First-principles data

Within r2SCAN on r2SCAN+rVV10 geometries, an S atom (in C2H5S; bonded to C, and to C of the surface) of reacted EtSH (split into C2H5S (on C) and H (on C)) on hydrogen-free diamond(100) (2×1) symmetric-dimer surface (areal coverage of 0.99 per square nanometer) (remark: other products may be lower) is found to have a Bader effective charge of sulfur in the ground state of 0.02 e, a Bader charge of S with the core hole (hole charge included) of 0.01 e and an adsorbate Bader electron gain in the core-hole state (overstates charge transfer) of 0.59.
Vac_S–Cl_S in zincblende ZnS [F-43m] (charge +1, atom: S with 4 Zn at 2.26 to 2.36 Å, 3.8 Å from the defect) was studied in r²SCAN, where its ground-state partial charge on sulfur from Bader analysis equals -0.93 e and its defect-induced change in the Bader charge on sulfur equals 0.01 e.
Within r²SCAN, sulfur interstitial migration in zirconium silicide ZrSi2 [Cmcm] (highest transition state on the 3D diffusion pathway, S neighbors Si ×2 and Zr ×4, host Si moved off-lattice, with S dislodging one Si and taking its place in the equilibrium geometry) is found to have a partial charge on sulfur from Bader analysis of -1.53 e and a V_Bader(S) of 19.3 Å^3.
The V_Ta–S complex in tantalum nitride TaN [P-62m] (minimum-energy V_Ta site, local environment of S: 1 Ta, 3 N) was studied in r²SCAN, where its partial charge on sulfur from Bader analysis equals -0.51 e and its V_Bader(S) equals 17.0 Å^3.
Within r2SCAN on r2SCAN+rVV10 geometries, an S atom (in F4S, which has no bond to the surface; bonded to 4 F) of reacted SF6 (split into F4S (with no bond to the surface) and 2 × F (on Ti)) on TiN(111), with a full layer of NH in the places of the next N (coverage 1.08 per nm²) (remark: an idealized termination; other products may be lower) is found to have a Bader effective charge of sulfur in the ground state of 2.60 e.
Within r²SCAN, Vac_S–Ta_Mo in 2H-MoS2 (2H polytype, at the measured lattice, charge -1, atom: S with 2 Mo at 2.38 Å and 1 Ta at 2.41 Å, 2.4 Å from the defect) (remark: the vacancy's electrons may be shared out unevenly) is found to have a ground-state partial charge on sulfur from Bader analysis of -0.75 e and a defect-induced change in the Bader charge on sulfur of -0.13 e.
Sc_Ga–S_N in gallium nitride GaN (charge +1, atom: S with 3 Ga at 2.25 to 2.26 Å and 1 Sc at 2.48 Å, part of the defect) was studied in r²SCAN, where its ground-state partial charge on sulfur from Bader analysis equals -1.06 e.
Within r2SCAN on r2SCAN+rVV10 geometries, an S atom (in CH3O3S; bonded to 3 O and C; accepting an H bond from O) of the adsorbed product of the step OH* + MeSO3H → O3SMe* + H2O on SnO2(110) (rutile), hydroxylated, with 4.7 terminal OH/nm² and 4.7 bridging OH/nm² (areal coverage of 0.78 per square nanometer) (remark: the product may have lower forms) is found to have a Bader effective charge of sulfur in the ground state of 3.21 e, a Bader charge of S with the core hole (hole charge included) of 2.39 e and an adsorbate Bader electron gain in the core-hole state (overstates charge transfer) of 0.15.